First-principles data

DFT (r2SCAN) run on defect complex V_O + 2 H near the heterointerface of an amorphous Al2O3 film on amorphous InGaZnO4, d_int = 0.2 Å (in a-InGaZnO4, from interface #1) (remark: one site in one model; a lower structure may be missing; includes a wider rearrangement of the stack; not checked against measurements) finished: binding energy (positive if bound) relative to 2 separate atoms of interstitial H 4.7 Å into the amorphous InGaZnO4 (Fermi level at the CBM of amorphous InGaZnO4) = -1.33 eV